Computed values

We ran mBEEF on Ti5Pd2 (space group I4/mmm) (remark: doubtful: it includes the strain energy of another functional's geometry) and found that its formation energy from the elements is -0.3 eV/atom.